Simulation summary

MgNiIr (space group Imma) by r2SCAN -> L* 86, CIELAB red-green coordinate a* 0.00, b* value 4, C*_ab 4
MgRuSi (space group Fmmm, No. 69) by r2SCAN -> L* 65, CIELAB red-green coordinate a* 2, b* value -7, C*_ab 7
CaRhGaGe2 (space group I-4m2, No. 119) by r2SCAN -> L* 76, CIELAB red-green coordinate a* 1, b* value -1, C*_ab 1
Ca2IrAl (space group R3m) by r²SCAN+rVV10 -> L* 72, CIELAB red-green coordinate a* -5, b* value -10, C*_ab 11
Cu4ZnS4 (space group I-42m, No. 121) by r2SCAN -> L* 38, CIELAB red-green coordinate a* -14, b* value -20, C*_ab 25
Sc4Rh3Pd (space group R-3m, No. 166) by r2SCAN -> L* 73, CIELAB red-green coordinate a* 7, b* value 22, C*_ab 23
Zr3Ti2Sn3 (space group P6_3/mcm, No. 193) by r2SCAN -> L* 78, CIELAB red-green coordinate a* 3, b* value 6, C*_ab 7
LaRh3Pd2 (space group P6/mmm) by r2SCAN -> L* 84, CIELAB red-green coordinate a* 0.00, b* value 4, C*_ab 4
SrNi6In6 (space group Immm, No. 71) by r2SCAN -> L* 77, CIELAB red-green coordinate a* 4, b* value 3, C*_ab 5
Ti2CrIr2AuAl2 (space group P-4m2) by r2SCAN -> L* 76, CIELAB red-green coordinate a* -1, b* value 2, C*_ab 3
Rh3Zn2Ge (space group P-3m1, No. 164) by r2SCAN -> L* 76, CIELAB red-green coordinate a* -2, b* value 1, C*_ab 2
Hf4Ir7Si6 (space group Im-3m, No. 229) by r2SCAN -> L* 76, CIELAB red-green coordinate a* -3, b* value -2, C*_ab 4